First-principles data

Ge dangling bond with two Ge and one O back bonds near the Ge(001)/Al2O3 interface, 0.9 Å into the Ge from interface 1, the upper (001) face of Ge against Al2O3, total charge -1, reaction: Ge-H + H in a bond of the channel → bare Ge + H2 | DFT-HSE06 (remark: one path at one site in one model; the reactants have a lower arrangement; not checked against measurements) | energy of the initial state relative to the neutral dangling bond alone, H2 in the gas and an electron at the conduction edge of Ge 0.59 eV
the reaction N2O* → NO* + N* on Mo(110) precovered with 1.7 C6H6 per nm², 1.75 nm² cell | optB88-vdW//rev-vdW-DF2 (remark: the same calculation in rev-vdW-DF2 missed its lab check on clean surfaces' barriers; the barrier may be too high, as the path starts above the reactants' lowest state; the layer rearranges into a higher form than its reference, and a lower one may exist; a lower path, on which other bonds change too, may exist; the clean surface's cell may differ in width; the clean surface's value is doubtful) | energy of the transition state less that on the clean surface, both relative to the gas 0.17 eV
α-cristobalite SiO2(101) surface with 4.9 single silanol groups per nm², band of the skeletal bend at N bonded to two C and Mo (mixed with the skeletal bend at Mo bonded to three N and O; torsion of CH3 bonded to N; one mode per cell) at the reacting site after the step O-H* + Mo(NMe2)4 → O-Mo(NMe2)3* + HNMe2, supercell cross-section 1.6 nm² | r2SCAN+rVV10 (remark: not checked against measurements; the product may have lower forms; less sure, as it couples to atoms that were held) | infrared intensity (per cell, field normal to the surface) 3.3 km/mol
ordered Hf0.5Zr0.5O2 (#7), Co replacing Hf (CoHf), polar orthorhombic phase, Hf and Zr in alternate (001) planes, charge -3, spin 1, about C1 symmetry, nucleus: Zr with 7 O at 1.97 to 2.29 Å, 3.15 Å from the atom with the most spin | PBEsol on HSE06 geometries (remark: not checked against measurements) | quadrupole coupling eQVzz/h of ⁹¹Zr -39.1 MHz
Ti2AlC (#194), Ge diffusing by the vacancy mechanism, substitutional on the Al site, paired with V_Al | PBEsol on r2SCAN geometries (remark: the same calculation in r2SCAN missed its lab check; diffusion in real samples may be far faster) | activation energy of diffusion with equilibrium vacancies (against bulk Al) 3.80 eV
rearranged OH-bearing amorphous Al2O3 surface at an adsorbed HF coverage of 3.6 nm⁻², 1.11 nm^2 surface supercell | HSE06//r2SCAN+rVV10 (remark: a rebuilt layer, which a real surface needn't reach; one patch of a glass that a learned potential made) | highest occupied level of the slab's upper half (relative to vacuum) -8.02 eV | lowest unoccupied level of the slab's upper half (relative to vacuum) -2.15 eV
4H-SiC (#186), P replacing C next to vanadium replacing Si, 4H polytype, charge 0, spin 1, on the quasi-cubic site of C and the quasi-cubic site of Si, about C3v symmetry, nucleus: C with 3 Si at 1.84 Å and 1 V at 1.99 Å, 1.99 Å from the atom with the most spin, mean of 3 alike | DFT-HSE06 | isotropic ¹³C hyperfine coupling a -10.4 MHz | axial ¹³C hyperfine coupling b (A∥ = a + 2b) 1.47 MHz | net spin on the atom (in its Voronoi cell) 0.004 electrons | net s spin on the atom (in its PAW sphere) -0.003 electrons | net p spin on the atom (in its PAW sphere) -0.013 electrons
(0001) surface of β-Si3N4 terminated by NH2 (6.0 nm⁻²) and NH (6.0 nm⁻²), etch step (*N)2(*NH)Si(OH) + H2O(g) + H2O(g) → (*N)(*NH)Si(OH)2 + *NH + H2O(g) (H2O breaking the Si-N back bond (to *N), with a second H2O as the proton's relay), supercell cross-section 1.50 nm² | transition-state theory on rev-vdW-DF2//r2SCAN+rVV10 (remark: r2SCAN+rVV10 missed its lab check on barriers; a lower path may exist) | log10 of the rate constant of crossing the barrier in s⁻¹ (from the adsorbed state, 25 °C) -22.5 | log10 of the rate constant of crossing the barrier in s⁻¹ (from the adsorbed state, 250 °C) -7.9 | log10 of the rate constant of crossing the barrier in s⁻¹ (from the adsorbed state, 600 °C) -0.1
dissociation of adsorbed CH3OH into adsorbed CH3O and H on Rh(211) with 1.7 preadsorbed Cp ligands per nm², cell cross-section 1.78 nm^2 | harmonic transition-state theory on optB88-vdW//rev-vdW-DF2 (remark: the same calculation in rev-vdW-DF2 missed its lab check on clean surfaces' barriers; the search may have missed a lower arrangement of the layer; any barrier to entering the layer is left out) | log10 of the reaction probability per collision from the gas (300 °C, if the layer doesn't block it) -0.9
tetragonal P4mm PbTiO3(001) ferroelectric capacitor with Cr(001) electrodes under short-circuit boundary conditions, 16 cation planes thick, ending in TiO2 below and PbO above, bcc Cr strained to fit the film, abrupt single-domain model, at the top electrode | LDA on r2SCAN+rVV10 geometries (remark: the same calculation in r2SCAN+rVV10 missed its lab check; carriers spilled into the film in r2SCAN+rVV10, so barriers and fields reflect a pinned band edge, not the interface; sensitive to the k-mesh; includes any change in the interface's bonding) | change in the electron barrier on polarization switching (pointing away from the electrode minus toward it) 0.02 eV
wet-etch step in which aqueous NH2O⁻ breaks the SiF-Si bond at a Si(111)-like corner of the H-capped Si10 cage, microsolvated by 3 extra waters, 1 mol/L etchant, associative route, not the most favorable path found | ωB97M-V/C-PCM//B3LYP-D4 (remark: this method missed its lab check; rough, as a constrained structure stands in for a saddle) | Gibbs energy barrier at 25 °C (largest rise from the reactants or any minimum reached first) 53.7 kJ/mol
wurtzite AlN, Mo replacing Al (MoAl), total magnetic moment 1 μB for q = +2 and 2 μB for q = +1 | DFT-r2SCAN (remark: this method missed its lab check) | transition level above valence band (+2/+1) 1.17 eV | transition level below conduction band (+2/+1) 3.73 eV
monoclinic HfO2 (P21/c), In on Hf's site next to Sn on Hf's site, charge -1, atom: O with 2 Hf at 2.12 to 2.24 Å, 1 Sn at 2.14 Å and 1 In at 2.26 Å, 2.1 Å from the defect | HSE06 ΔSCF on r2SCAN geometries (remark: such values missed their lab check) | core-level O 1s binding-energy shift (relative to the same site in the perfect crystal) -0.38 eV | core-level O 1s binding-energy shift (relative to the mean over O's sites in the perfect crystal) -0.13 eV
bare tetragonal SrTiO3(001), TiO2-ended, etch step Br2(g) → Br (on 1 O) + Br (on 1 Ti) (Br2 breaking its Br-Br bond), 1.21 nm² cell | transition-state theory on ωB97M-V//r2SCAN+rVV10 (remark: not checked against measurements; a lower path may exist) | log10 of the rate of crossing the barrier in s⁻¹ (from the gas at 1 Torr, per free site, 25 °C) 2.9 | log10 of the rate of crossing the barrier in s⁻¹ (from the gas at 1 Torr, per free site, 250 °C) 2.2 | log10 of the rate of crossing the barrier in s⁻¹ (from the gas at 1 Torr, per free site, 600 °C) 2.0 | log10 of the rate constant of crossing the barrier in s⁻¹ (from the adsorbed state, 25 °C) 6.6 | log10 of the rate constant of crossing the barrier in s⁻¹ (from the adsorbed state, 250 °C) 9.0 | log10 of the rate constant of crossing the barrier in s⁻¹ (from the adsorbed state, 600 °C) 10.2
hexagonal La2O3 (P-3m1), N on O's site next to Sr on La's site, charge +3, spin 1/2, on the O site with 4 La at a mean 2.39 Å, about C1 symmetry, nucleus: La with 6 O at 2.34 to 2.64 Å and 1 N at 3.29 Å, 3.29 Å from the atom with the most spin | DD-PBE0 on HSE06 geometries | net spin on the atom (in its Voronoi cell) 0.004 electrons
MgO (Fm-3m), Al on Mg's site next to N on O's site, in its lowest form at each charge | DFT-HSE06 (remark: not checked against measurements) | lowest principal value of the elastic dipole (positive if it expands the crystal) (charge 0) -1.5 eV | middle principal value of the elastic dipole (positive if it expands the crystal) (charge 0) -0.9 eV | highest principal value of the elastic dipole (positive if it expands the crystal) (charge 0) -0.9 eV